r2SCAN+rVV10 predicts that Cd-doped polar orthorhombic ZrO₂ (Pca2₁) with Cd on 6.25% of cation sites and charge-compensating vacancies on 3.12% of O sites (stress-free, one quasi-random Zr30Cd2O62 cell) has a mean Born dynamical charge of Cd of 2.48 e, a mean Born dynamical charge of Zr of 5.33 e and a mean Born dynamical charge of O of -2.66 e.
ωB97X-D3(BJ) predicts that the reactant complex of the gas-phase reaction RuCp2 + Si(OH)3(Si(OH)3) → Ru(Si(OH)3)Cp + Si(OH)3(cyclo[CHCHCHCHCH]) (singlet; second reactant: a molecular model of an oxygen vacancy, which is an Si-Si bond; surface modeled: silica) has a r_Ru–C (bond cleaved in the reaction) of 2.16 Å, a MBO of the Ru–C bond that breaks in the reaction of 2.48, a breaking Si–Si bond length of 2.33 Å, a Mayer BO for the Si-Si bond that undergoes cleavage of 0.89, a Ru–Si separation for the bond created by the reaction of 4.40 Å and a Mayer bond order for the ruthenium–silicon bond established in the course of the reaction of 0.00.
rev-vdW-DF2//r2SCAN+rVV10 predicts that GaCl₃ on an a-HfO₂ surface with an OH density of 6.7 nm⁻² (coverage 0.84 per nm², intact) (remark: not checked against measurements; one small patch, and a learned potential made the glass; counts from the monomer, though the vapour can be largely dimers; a bond of the surface opens) has an Ead (negative values indicate attraction to the surface) of -2.05 eV.
r2SCAN+rVV10//rev-vdW-DF2 predicts that the reaction CHCHO* → C2H2* + O* on Ir(211) (remark: not checked against measurements) has a reaction energy with each species adsorbed separately of -0.82 eV.
r²SCAN predicts that Ca-doped polar orthorhombic HfO₂ (Pca2₁) with Ca on 6.25% of cation sites and charge-compensating vacancies on 3.12% of O sites ((001) film at -2% biaxial strain, one quasi-random Hf30Ca2O62 cell, single domain, axis 1 the long one and 3 along the polarization as counted from fluorite) (remark: not checked against measurements) has a C44 of 92 GPa, a C55 of 88 GPa and a C66 of 127 GPa.
HSE06 on r2SCAN geometries gives an O atom (bonded to 1 In, 2 Ga and 1 Zn at 1.87 to 2.32 Å) in amorphous InGaZnO4 (cooled at 270 K/ps) (defect-free, quenched sample 6) (remark: such values missed their lab check; a learned potential made the glass) a ¹⁷O quadrupole coupling C_Q (eQV_zz/h) of -3.70 MHz.
RPBE predicts that N₂H₄ adsorbed on Ru(0001)-(2×2)-O with 0.25 ML O in hcp hollows (coverage 0.99 per nm², intact) (remark: not checked against measurements) has an Ead (negative values indicate attraction to the surface) of -0.91 eV.
r2SCAN+rVV10 gives Hf₀.₅Zr₀.₅O₂ in the tetragonal P42/nmc structure with Fe replacing 6.25% of the cations, charge-balanced by vacancies on 1.56% of the O sites (stress-free, one quasi-random Hf15Zr15Fe2O63 cell) (remark: the cell is held, and may deform if free) an effective IR-active phonon frequency of 202 cm^-1.
RPBE//rev-vdW-DF2 predicts that Nb₄O₅ (P4₂/nmc) (remark: not checked against measurements; open d shells are described poorly without a U) has a ΔfH at T = 298 K, harmonic, referenced to Nb(s) + O₂(g) at p(O₂) = 1 bar of -1.962 eV per atom.
binary-encounter-Bethe (BEB) theory on Hartree-Fock orbitals with an ωB97M-V threshold predicts that gaseous Sb(OH)2 (name: dihydroxoantimony) (remark: not checked against measurements) has a total electron-impact ionization cross section at 50 eV of 7.09 Å², a total electron-impact ionization cross section at 70 eV of 7.53 Å², a total electron-impact ionization cross section at 100 eV of 7.39 Å², a total electron-impact ionization cross section at 200 eV of 5.97 Å², a total electron-impact ionization cross section at 500 eV of 3.56 Å² and a total electron-impact ionization cross section at 1000 eV of 2.18 Å².
a collision-limit estimate on CCSD(T)//PBE0-D3(BJ) gives the gas-phase reaction As(SiH3)Cl2 → AsCl2 + SiH3 (remark: not checked against measurements) an upper limit of log10 k∞ (k∞ in s⁻¹) at 200 °C of -8.0, an upper limit of log10 k∞ (k∞ in s⁻¹) at 300 °C of -3.5 and an upper limit of log10 k∞ (k∞ in s⁻¹) at 400 °C of -0.3.
r2SCAN+rVV10//rev-vdW-DF2 predicts that Zn(C₂H₅)F(ads) on Rh(111) (remark: the same calculation in rev-vdW-DF2 missed its lab check on binding energies; some starts fell apart, so it may be short-lived; the slab's lower magnetic state isn't used) has a Gibbs free energy change on adsorption (harmonic) at 200 °C and 10 Pa of -0.54 eV, a Gibbs free energy change on adsorption (harmonic) at 300 °C and 10 Pa of -0.30 eV and a Gibbs free energy change on adsorption (harmonic) at 400 °C and 10 Pa of -0.06 eV.
r²SCAN predicts that heavily silicon-doped GaN (P63mc, 6.25% of the gallium replaced, 2.7×10²¹ dopant atoms/cm³) (periodic array of neutral dopants, at the undoped r2SCAN lattice, no spin-orbit coupling) (remark: the same calculation in HSE06 missed its lab check) has a m*_opt ∥ c (undoped host, rigid bands, same n) of 0.593 m₀ and an in-plane (⊥ c) electron optical mass for the rigid-band host at equal carrier concentration of 0.663 m₀.
RPBE//r2SCAN+rVV10 predicts that the ligand transfer F* + Zn(CH3)2 → CH3* + ZnF(CH3), which hands CH3 to a top Si atom (originally bonded to 3 O and 1 F) on α-cristobalite SiO₂(101) at a surface fluorine density of 4.9 nm⁻² (1.63 nm² cell) (remark: r2SCAN+rVV10 missed its lab check on barriers) has an activation energy from the adsorbed state of 1.49 eV, a transition state energy with respect to the separated reactants of 1.77 eV, an energy barrier of the back reaction from the adsorbed products of 1.43 eV and an overall barrier including desorption (largest rise from any state to a later one) of 1.77 eV.
HSE06 gives interstitial C (Cᵢ) in baddeleyite (ZrO₂) (charge -1, spin 1/2, about C1 symmetry, nucleus: O with 4 Zr at 2.16 to 2.31 Å, 2.69 Å from the atom with the most spin) (remark: this charge is never the stable one) a PAW-sphere p spin population of the atom of 0.026 electrons.
a collision-limit estimate on r2SCAN-D4//PBE0-D3(BJ) predicts that the gas-phase reaction NbCl3 → NbCl2 + Cl (remark: not checked against measurements) has an upper limit of log10 k∞ (k∞ in s⁻¹) at 200 °C of -31.0, an upper limit of log10 k∞ (k∞ in s⁻¹) at 300 °C of -22.8 and an upper limit of log10 k∞ (k∞ in s⁻¹) at 400 °C of -17.0.
r2SCAN+rVV10 predicts that Sc adatom on a free-standing 1H-MoSe₂ monolayer containing a single top-layer Se vacancy (remark: not checked against measurements) has a crossing barrier from the upper face to the lower face, with the landed adatom as initial state of 3.83 eV and a bottom-to-top penetration barrier (Eb) from the as-landed adsorbed state of 1.27 eV.
r2SCAN+rVV10 predicts that the reaction SiH2I2 → SiH2I* + I* at a full inhibitor layer of aniline (bound by aniline → C6H6N* + ½ H2; 5.4 per nm²), less one molecule per cell, on clean (111) facet of Cu (1.48 nm² cell) (remark: not checked against measurements) has a ΔEr for forming the adsorbed products from the non-interacting reactants of -0.51 eV.
r2SCAN+rVV10 gives TMIn on the bare AlN(101̄0) surface (coverage 1.08 per nm², intact) (remark: partly dissociated, with a bond stretched by over 18%; at best metastable, as a reacted form is lower in r2SCAN+rVV10) a minimum In-Al distance between adsorbate In and surface Al of 2.65 Å, a minimum In-N distance between adsorbate In and surface N of 2.33 Å, a minimum C-Al distance between adsorbate C and surface Al of 2.07 Å, a maximum change in In–C bond length upon adsorption of 0.393 Å and a maximum change in C–H bond length upon adsorption of 0.014 Å.
PBE0-D3(BJ)//ωB97X-D3(BJ) gives the WCl₃ + H⁻ channel of DEA to gaseous WHCl₃ (remark: not checked against measurements) a thermochemical threshold at 0 K of 2.14 eV.
HSE06 gives a regular O atom near the interface of HfO2/SiO2 on Si(001) (1.0 Å into the amorphous SiO2 from interface 1, the upper (001) face of Si against SiO2, total charge +1, reaction: H in a bond of the channel → H on the interface's O) (remark: one path at one site in one model; not checked against measurements) a reverse barrier of 1.25 eV.
binary-encounter-Bethe (BEB) theory on Hartree-Fock orbitals with an ωB97M-V threshold predicts that gaseous RuOF (name: fluorooxoruthenium) (remark: not checked against measurements; Hartree-Fock's electronic state may differ from DFT's; a ground state's spin is unsure) has a maximum of the total ionization cross section σ_ion(E) for electron collisions of 6.87 Å² and an electron impact energy at maximum σ_ion of 100 eV.
RPBE//r2SCAN+rVV10 predicts that the reaction SiHCl3(g) + H* → SiHCl2* + HCl(g) (exchange with a surface group; the two bonds swap partners) at a surface Si atom that is rebonded to a step on hydrogen-terminated Si(001)-2×1 surface with SB steps in the rebonded configuration (4.73 nm² cell) (remark: not checked against measurements) has an activation energy from the adsorbed state of 2.12 eV, an ETS relative to separated reactants of 2.48 eV, a reverse barrier height with respect to the products in their adsorbed state of 1.34 eV and an overall energy barrier including desorption (largest rise from any state to a later one) of 2.48 eV.
LDA gives antipolar orthorhombic (Pbca) Hf0.5Zr0.5O2 with Ge on 6.25% of the cation sites (clamped to the polar phase's (111) plane at -3% biaxial strain, in its own lowest orientation, one quasi-random Hf15Zr15Ge2O64 cell) (remark: not checked against measurements) a pseudocubic short-axis length of 4.911 Å, an intermediate pseudocubic lattice constant of 4.954 Å and a largest pseudocubic lattice parameter of 5.130 Å.
r2SCAN+rVV10 predicts that Al on the Hf sublattice paired with a missing O atom at the 180° ferroelectric domain wall on (010) in polar orthorhombic (Pca2₁) HfO₂ (with the tetragonal pattern kept and the polar layers in register, charge +1, defect at (0, 0, 0) and (0.25, -0.25, 0.25) of the non-polar parent's cell, 3-fold O site, one defect per 53 Å² of wall) (remark: not checked against measurements; the defect partly reverses its neighbours; the wall slides freely from some places; uncorrected for its images' field, which can attract the wall) has a defect binding energy at the domain wall, where positive values favour binding of 0.400 eV.
r2SCAN on HSE06 geometries gives the vacancy-vacancy pair (Vac_In–Vac_O) in bixbyite In₂O₃ (Ia3̄) (charge 0, spin 1/2, on the In site with 6 O at a mean 2.19 Å, about C1 symmetry, nucleus: In with 6 O at 2.05 to 2.28 Å, 2.28 Å from the atom with the most spin) (remark: this charge is never the stable one) a ∫(ρ↑ − ρ↓) dV over the atom's Voronoi cell of -0.005 electrons.
HSE06 gives interstitial Ga in wurtzite GaN (P63mc) (in its lowest form at each charge) (remark: a charge isn't stable at this strain; not checked against measurements) a change in defect formation energy at -2% biaxial strain in the (001) plane for charge state +2, with the Fermi level at the VBM of 654 meV.
DD-r2SCAN predicts that a Sn atom occupying a Zn lattice site (Sn_Zn) in ZnO (in its lowest form at each charge) (remark: unreliable, as a carrier is only weakly bound; not checked against measurements) has a lowest eigenvalue of the elastic dipole tensor in charge state +1, with the Fermi level at the VBM (positive for lattice expansion) of 11.0 eV, an intermediate principal double-force moment of the defect (elastic dipole, positive = expansive), charge +1, Fermi level at the top of the valence band of 12.9 eV and a most positive principal value of the elastic dipole tensor for charge state +1, Fermi level pinned at the VBM (positive for an expansive defect) of 12.9 eV.
RPBE + transition-state theory with r2SCAN vibrations predicts that Mo–vacancy pair on the Si sublattice in Mo₅Si₃ (I4/mcm) (remark: the same calculation in r2SCAN missed its lab check on diffusion in compounds; a lower path may exist) has a log₁₀(Dd / cm² s⁻¹) of the defect itself at 300 °C, perpendicular to the c axis of -34.8.
ωB97X-D3(BJ) predicts that gaseous ZnF (name: zinc monofluoride) has an energy of zero-point vibrations of 0.037 eV and a harmonic wave number ν̃_harm of 600 cm^-1.
HSE06 on r2SCAN geometries gives an O atom (bonded to 1 Ga and 3 Zn; 3.92 Å from the defect) at interstitial H (charge +1; as a hydroxyl; nearest metals Ga at 2.4 Å, Zn at 2.4 Å, Ga at 2.6 Å, In at 2.9 Å and Ga at 3.1 Å) in amorphous 1:3:6 indium-gallium-zinc oxide (remark: such values missed their lab check; a learned potential made the glass) a ¹⁷O quadrupole coupling C_Q (eQV_zz/h) of 3.05 MHz.
r2SCAN+rVV10 predicts that a top Ga atom (originally bonded to 3 F and 2 O) carrying 3 NMe2 (the surface has 3 F fewer) on fluorinated beta-Ga₂O₃(010), 11.6 F/nm² (1.37 nm² cell) (remark: a state may be metastable; the surface is metastable, as it has a lower form) has an atomic charge of Ga from Bader analysis of 1.79 e, a total Bader charge of the ligands of -1.33 e, an outward relaxation of the Ga atom of 1.56 Å, a shortest gallium–surface bond length of 1.93 Å and a residual coordination number of the Ga atom to the surface of 1.